DFT results

With r2SCAN+D3(BJ), we obtain for Mo4S3Se4Te in Cm (+1.6% uniaxial strain along [010]) a me* of 0.66 m0.